SCAN+rVV10 gives Sc2Sr2O5 [#123] (-3% uniaxial strain along [100], other dimensions held) a directional harmonic mean hole mass ⟨1/m_h*⟩⁻¹ of 1.144 m₀, an E(ε) − E(0) of 8.153 meV/atom and a σ_uniaxial (tensile > 0) of -5.913 GPa.
r2SCAN predicts that BiCo2SbO6 [#148] (no spin) has a calculated bandgap of 0.00 eV.
PBEsol predicts that indium disilicate [#12] (+2% uniaxial strain along [001]) has an E(ε) − E(0) of 2.052 meV/atom and a σ_uniaxial (tensile > 0) of 2.936 GPa.
PBEsol gives Zn2SnPbTe4 [#156] (remark: doubtful: the gap is so narrow that the bands may be inverted) a conduction-band effective mass of 0.47 m₀.